Calculated properties

compound & symmetry & case & method & remark & result \\
\hline
near-interfacial nitrogen vacancy in the SiO₂/GaN(11̄00) system & - & 1.7 Å into the GaN from interface 1, total charge +2, reaction: H in the N vacancy → the vacancy + H on a nearby anion & HSE06 + transition-state theory with a kT/h prefactor & one path at one site in one model; not checked against measurements & log10 of the zero-point-corrected forward rate per second (at 125 °C) -8.0; log10 of the zero-point-corrected forward rate per second (at 400 °C) 0.8; log10 of the zero-point-corrected reverse rate per second (at 125 °C) -6.5; log10 of the zero-point-corrected reverse rate per second (at 400 °C) 1.7 \\
diamond cubic elemental silicon & - & B(Si)–Feᵢ, charge +1, spin 2, about Cs symmetry, nucleus: Si with 4 Si at 2.37 to 2.45 Å and 1 Fe at 2.49 Å, 2.49 Å from the atom with the most spin & HSE06 & the isotropic part lacks core polarization & isotropic ²⁹Si hyperfine coupling a -5.11 MHz; axial ²⁹Si hyperfine coupling b (A∥ = a + 2b) -1.07 MHz \\
pristine TiN (100) facet & - & C atom (bonded to 2 O and C) of intact adsorbed EtCOOH, adsorbed at a surface density of 0.86 × 10¹⁴ per cm² & RPBE ΔSCF on r²SCAN+rVV10 geometries & not checked against measurements; at best metastable, as a reacted form is lower & core-level C 1s binding-energy shift (relative to C bonded to 2 O and C in gaseous EtCOOH, after adding the adsorbate-free surface's work function) -4.58 eV \\
amorphous In-Ga-Zn oxide (In:Ga:Zn = 2:1:1) & - & O atom (bonded to 1 In, 1 Ga and 2 Zn; 3.08 Å from the defect) at interstitial H (charge -1; as H on metal; nearest metals Zn at 1.6 Å, Zn at 1.7 Å, In at 2.6 Å, Ga at 2.9 Å and Zn at 3.2 Å) & r²SCAN & such values missed their lab check; a learned potential made the glass; usually not the lowest form at this charge; includes a lasting rearrangement of the glass; the sign means little, as η is near 1 & quadrupole coupling C_Q of ¹⁷O -3.71 MHz; field-gradient asymmetry η 0.90 \\
A-lanthanum sesquioxide & - & Zr(La)–V(La), at the lowest point of the migration energy curve & r²SCAN & a rival form or path lies close; not checked against measurements & relaxation volume (charge -2, Fermi level at the valence band top) -2.4 Å³; relaxation volume (charge -2, Fermi level at the conduction band bottom) -3.0 Å³ \\
c-boron monophosphide & - & Cr(B) center, charge state 0, 3 unpaired spins & GGA-PBEsol & rough, as its electronic state depends on the k-points & distance from Cr to P (the 4 nearest P) 2.19 Å \\
α-cristobalite SiO₂(101) surface with 2.4 OSi(CH3)3 and 2.4 OH groups per nm² & - & C atom (in a molecule with no bond to the surface; bonded to H, O and 2 C) of intact adsorbed iPrOH, adsorbed at a surface density of 0.61 × 10¹⁴ per cm² & r²SCAN+rVV10 & one of several forms of this termination & bond length C-H 1.10 Å; bond length C-O 1.44 Å; shortest bond length C-C 1.51 Å; longest bond length C-C 1.52 Å; height above the adsorbate-free surface's top heavy atom -0.9 Å \\
amorphous InGaZnO4 of low density (4.75 g/cm³) & - & Zn atom (bonded to 4 O at 1.89 to 2.04 Å), defect-free, quenched sample 4 & HSE06 on r²SCAN geometries & such values missed their lab check; a learned potential made the glass & quadrupole coupling C_Q of ⁶⁷Zn 23.7 MHz \\
gas-phase dissociation Ir(EtCp)(C2H4)⁺ → Ir(EtCp) + C2H4⁺ & - & - & ωB97M-V//ωB97X-D3(BJ) & not checked against measurements & dissociation energy at 0 K 6.52 eV \\
gas-phase reaction MoCp(allyl)(CO)2 + NH3 → MoCp(NH2)(CO)2 + propene & - & - & ωB97M(2)//PBE0-D3(BJ) & not checked against measurements & reaction enthalpy at 298 K 75.7 kJ/mol \\
an O vacancy in amorphous In-Ga-Zn oxide (In:Ga:Zn = 5:1:3) & - & - & HISS & a learned potential made the glass; not checked against measurements & standard deviation over samples of the long-range migration barrier from the deepest site (charge +2) 0.21 eV \\
the Zr vacancy on Si-terminated CrB-type ZrSi(010) & - & ideal cut, lowest-energy termination & r²SCAN & not checked against measurements; uses lower magnetic states in which it wasn't relaxed & Vineyard attempt frequency (along [001]) 3.2 THz; magnitude of the saddle's imaginary frequency (along [001]) 2.5 THz \\
polar orthorhombic (Pca21) HfO2 with Ce on 6.25% of the cation sites & - & (111) film at 0% biaxial strain, one quasi-random Hf30Ce2O64 cell & r²SCAN+rVV10 & - & volume per cation site 33.64 Å³; mean polar displacement of the anions from their fluorite sites 0.279 Å; mean in-plane stress (positive if tensile) 0.3 GPa \\
Ru(0001) (clean surface) & - & tricarbonyl(trimethylenemethane)ruthenium adsorbed on a full inhibitor layer of butylamine (bound by BuNH2 → C4H10N* + ½ H2; 2.5 per nm²), in-plane cell area 1.57 nm² & optB88-vdW//r²SCAN+rVV10 & not checked against measurements; it binds more strongly between the inhibitors & molecular adsorption energy (negative if bound) -0.81 eV \\
3-atom gold cluster on the (111) surface of platinum & - & lowest-energy structure found, unreacted with the surface & r²SCAN+rVV10 & this method missed its lab check; the program warned about an electronic state & binding energy per atom against isolated adatoms (positive if bound) 0.16 eV; energy to detach one atom as an isolated adatom 0.32 eV; energy per atom relative to the bulk metal 0.30 eV; binding energy per atom against free atoms (positive if bound) 3.52 eV \\
Ge (Fd-3m) doped with 0.463 at.% substitutional Bi (2.0×10²⁰ cm⁻³) & - & periodic arrangement of neutral dopant atoms, undoped bulk r2SCAN cell dimensions, without spin-orbit coupling, E_CBM evaluated at L & TASK on r²SCAN geometries & not checked against measurements & dopant scattering potential for electrons (rms matrix element times cell volume, between states 1.11 Å⁻¹ apart and 0.03 eV from the band edge) 120 eV Å³ \\
Be + Zn system (two neutral atoms in free space) & - & spin-polarized (unrestricted), lowest state found & scalar-relativistic Hartree-Fock & unlike r2SCAN's & net number of unpaired spins (1.8 Å apart) 2 \\
adsorbate-free Cu₂O(111) & - & ordered monolayer of the carboxylic acid C9H18O2 (R-COOH → RCOO* + H*, R = octyl, H* on a surface anion), surface density 3.23 molecules per nm², 1 in each cell & rev-vdW-DF2 & this kind of calculation missed its lab check; such changes were mostly too negative; a non-stoichiometric surface may be more stable; protons moved, so the layer isn't quite the equation's product; includes a rearrangement of the surface & change in work function on coating (the step in the vacuum level, with no band bending) -1.41 eV \\
amorphous In-Ga-Zn oxide (In:Ga:Zn = 1:1:2) & - & Zn atom (bonded to 4 O and 1 H; to 4 O without the defect; 1.70 Å from the defect) at an O vacancy holding one H (charge +1; as H on metal; the missing O was bonded to 1 In and 2 Zn; nearest metals Zn at 1.8 Å, Zn at 1.9 Å, In at 2.8 Å, Zn at 2.8 Å and Zn at 3.3 Å) & r²SCAN & not checked against measurements; a learned potential made the glass; without the cell's charged background, about 0.2 eV higher per unit of positive charge; with the core hole its sign may differ & initial-state Zn 1s binding-energy shift (relative to its element's mean in the defect-free film) 0.63 eV; initial-state Zn 1s binding-energy shift (relative to the same atom without the defect) 0.63 eV \\
α-AlF3 & R-3c & interstitial Na & r²SCAN & - & Bader charge of the Na atom (defect charge +1) 0.90 e \\
an isolated pair of neutral Te and Os atoms & - & lowest electronic state found, relative to the separate atoms & scalar-relativistic MP2 & not checked against measurements & interaction energy (1 Å apart) 311.2 eV; interaction energy (1.1 Å apart) 199.6 eV \\
W(110) (clean surface) & - & tricarbonyl(cycloheptatriene)molybdenum adsorbed on a full inhibitor layer of 3-hexyne (bound by hexyne → C6H9* + ½ H2; 3.4 per nm²), less one molecule per cell,, in-plane cell area 1.48 nm² & r²SCAN+rVV10 & it binds more strongly between the inhibitors & shortest distance from the molecule's O to the surface's W 2.31 Å; height of the precursor's Mo above the undisturbed layer's top heavy atom 1.2 Å; net Bader charge of the adsorbed molecule -0.13 e \\
free-standing (101) slab of polar orthorhombic (Pca21) HfO₂ with 8 cation layers & - & polarized along c, with OH⁻ and H⁺ bound to the positive and negative surfaces respectively, each at a coverage of 2 per 36 Å² & r²SCAN+rVV10 & not checked against measurements & change from the bulk in the spacing between cation layers 7 and 8 (counted from the polarization's positive face) -6.9 % \\
free-standing (001) slab of polar orthorhombic (Pca21) ZrO₂ with 12 cation layers & - & c as the polar axis, unpassivated, surface polarity assigned as cleaved & r²SCAN+rVV10 & not checked against measurements & energy of the crystal that it was cut from relative to the bulk monoclinic (P21/c) phase 34.8 meV per cation \\